Computed values

Ti₃Ta₂Tc₃ (P4mm) was studied in r2SCAN+rVV10, where its heat of formation equals -0.41 eV per atom.
Ba₃La₂Cu₄O₁₁ (I4mm) was studied in r2SCAN, where its heat of formation equals -2.13 eV per atom.
Within r2SCAN, Lu2Tl3 (Fdd2) is found to have a heat of formation of -0.26 eV per atom.
Measurements on CaTe (NaCl type, Fm-3m) find a formation enthalpy of -65 kcal/mol (298 K). zinc-blende calcium telluride was studied in r2SCAN, where its heat of formation equals -1.64 eV per atom.
Within r2SCAN+rVV10, Rb₂Te₂ (I4/mmm) is found to have a heat of formation of -0.99 eV per atom.
Within r2SCAN, IrCd₂ (Cmcm) is found to have a heat of formation of 0.06 eV per atom.
Within r2SCAN, CuCr₂Se₃Br (Ima2) is found to have a heat of formation of -0.76 eV per atom.
Sr₂MgP₂ (Cmc2₁) was studied in r2SCAN+rVV10, where its heat of formation equals -1.24 eV per atom.
Within r2SCAN, Cr₂VSe₃ (P6₃/mcm) is found to have a heat of formation of -0.79 eV per atom.
Na₁₅U₂P₃ (R3̄m) was studied in r2SCAN, where its heat of formation equals -0.30 eV per atom.
FeBr₂Cl (C2/c) was studied in r2SCAN+U+rVV10, where its heat of formation equals -0.70 eV per atom.
Within r2SCAN+rVV10, defect chalcopyrite cadmium gallium telluride is found to have a heat of formation of -0.44 eV per atom.
Within r2SCAN, ScAl3O6 (P2) is found to have a heat of formation of -3.37 eV per atom.
Within r2SCAN, Rb2ThF6 (P-62m) is found to have a heat of formation of -3.88 eV per atom.
Au₂CdSn₇ (R3m) was studied in r2SCAN, where its heat of formation equals -0.05 eV per atom.
SrGe₂ (strontium digermanide) (I4₁/amd) was studied in r2SCAN, where its heat of formation equals -0.53 eV per atom.
Sr3Co2O5Cl2 (Ccce) was studied in r2SCAN+U+rVV10, where its heat of formation equals -2.32 eV per atom.
Li₁₇Fe₆N₁₂ (I222) was studied in r2SCAN, where its heat of formation equals -0.53 eV per atom.
Within r2SCAN+rVV10, CaSiN₂ (calcium silicon nitride) (I4̄2d) is found to have a heat of formation of -1.50 eV per atom.
Within r2SCAN+rVV10, Sr₃Re₂O₇ (I4/mmm) is found to have a heat of formation of -2.50 eV per atom.
Within r2SCAN, RbFe₂F₆ (Imma) is found to have a heat of formation of -2.70 eV per atom.
Within r2SCAN+rVV10, RbK₃Pt₂C₄ (P2₁/m) is found to have a heat of formation of -0.13 eV per atom.
Within r2SCAN, Lu₂Fe₂Ga₂C (C2/m) is found to have a heat of formation of -0.45 eV per atom.
CoAs₂O₄ (P2₁) was studied in r2SCAN+U, where its heat of formation equals -1.35 eV per atom.
Within r2SCAN+rVV10, Na2Hg2S3 (I213) is found to have a heat of formation of -0.57 eV per atom.
CsSnBSe₃ (R3) was studied in r2SCAN+rVV10, where its heat of formation equals -0.48 eV per atom.
Within HSE06, BaSrH₂Cl₂ (P4/nmm) is found to have a heat of formation of -1.70 eV per atom.
CuFeSe₂ (copper iron selenide) (P4̄2m) was studied in r2SCAN, where its heat of formation equals -0.36 eV per atom.
Th₂OsI₂ (R3̄m) was studied in HSE06+D3, where its heat of formation equals -0.95 eV per atom.
Pd₃Pb₂S₂ (Cmcm) was studied in r2SCAN, where its heat of formation equals -0.48 eV per atom.
Within PBE, HfSiTe (hafnium silicon telluride) (P4/nmm) is found to have a heat of formation of -0.71 eV per atom.
Within r2SCANh, RaAlSiH (P6₃mc) is found to have a heat of formation of -0.43 eV per atom.